Crystal  System  Functional  Remark  Bond length C-H [Å]  Shortest bond length C-C [Å]  Longest bond length C-C [Å]  Bond length C-Ru [Å]  Height above the adsorbate-free surface's top heavy atom [Å]
clean Si<sub>0.5</sub>Ge<sub>0.5</sub>(100)-p(2×2) with buckled dimers  C atom (bonded to H, 2 C and Ru; one of 5 alike) of intact adsorbed Ru(EtCp)2, surface coverage 0.82 nm⁻²  r2SCAN+rVV10  one random arrangement of the alloy; partly dissociated, with a bond stretched by over 18%  1.08  1.43  1.44  2.18  2.8